crystal & space group & system & functional & remark & result \\
\hline
GaPt$_{6}$Ba$_{2}$Ge & R$\bar{3}$m & neutral native Pt interstitial, 30-atom cell & hybrid DFT (HSE06) & - & DOS within ~0.4 eV of E$_{F}$ 0.309 states/eV per atom \\
InGeGaTe$_{3}$ & P3m1 & Ga-site Si, 1 in 4 & DFT (LDA) & doubtful & DOS within ~0.4 eV of E$_{F}$ 0.364 states/eV per atom \\
CaPt4Au8 & C2/m & neutral Au interstitial, 26-atom cell & rev-vdW-DF2 & - & DOS within ~0.4 eV of E$_{F}$ 0.444 states/eV per atom \\
ZnNb$_{4}$C$_{2}$P & P$\bar{6}$m2 & neutral antisite Nb on the Zn sublattice, 32-atom cell, from the pure elements & r²SCAN+SOC & doubtful: it includes the strain energy of another functional's geometry & E$_{form}$ 1.05 eV \\
CeHg & Pm-3m & - & r²SCAN+SOC & - & calculated band-gap energy 0.00 eV \\
CuThPO(100) slab & P4/nmm & 5.8 Å film & BEEF-vdW & - & DOS within ~0.2 eV of E$_{F}$ 0.257 states/eV per atom \\
Al$_{4}$GaAs$_{2}$Sb$_{3}$ & I$\bar{4}$m2 & Ga-site Zn, 1 in 5 & hybrid DFT (HSE06) & - & calculated widest band gap in the vicinity of the Fermi level 1.713 eV; calculated HOMO-LUMO gap 0.000 eV \\
ordered Cd$_{0.6}$Hg$_{0.4}$Te & Cm & - & hybrid DFT (HSE06) & - & calculated widest band gap in the vicinity of the Fermi level 0.814 eV; calculated HOMO-LUMO gap 0.814 eV \\
ordered SrMg$_{0.8}$Zn$_{0.2}$ & P4/mmm & - & MACE-MPA-0 (machine-learned potential) & - & elastic modulus C$_{44}$ 21.45 GPa; polycrystalline Poisson's ratio ν (Hill average) 0.222; longitudinal acoustic velocity (polycrystalline average) 3.818 km/s; speed of sound (shear waves, polycrystal) 2.283 km/s; Debye temperature from elastic wave velocities 229.3 K \\
Zn$_{3}$Au$_{2}$Sc$_{2}$ & - & film, in (100) orientation,, about 9 Å thick (on the ordered crystal's own axes), with Cu for the outermost Au & hybrid DFT (HSE06) & - & DOS within ~0.2 eV of E$_{F}$ 0.496 states/eV per atom \\
CoPt2Ni & Pmm2 & (110) surface, 8.6 Å film & DFT (PBEsol) & - & calculated band-gap energy 0.00 eV \\
ZrTiZn4 & F-43m & Ni substituting for Zn, 1 in 16 & hybrid DFT (HSE06) & - & substitutional energy -0.02 eV \\
Mo$_{3}$TaSSe$_{7}$ & P3m1 & - & HLE17 & - & DOS within ~0.4 eV of E$_{F}$ 0.241 states/eV per atom \\
Mo$_{2}$Si & I4/mcm & Mo-site Cr, 1 in 16 & DFT (r2SCAN) & - & a-axis length 5.910 Å; c-axis lattice parameter 4.906 Å; average bond length at the dopant site (15 nearest neighbors) 2.882 Å; change in average atomic volume -1.023 % \\
Y2ScAg & P4/mmm & (110) surface, 7.4 Å film & DFT (r2SCAN) & - & DOS within ~0.2 eV of E$_{F}$ 1.353 states/eV per atom \\
Zn$_{2}$HgO$_{3}$(010) slab & Fdd2 & 15.3 Å film & optB88-vdW & - & ionization potential 5.16 eV \\